TiNb2TaC4 (P2/m, No. 10), substitutional W impurity at the Ta site (WTa), on 1 of 4 sublattice sites by AM05 (remark: doubtful: it includes the strain energy of another functional's geometry) → energy of substitution 1.54 eV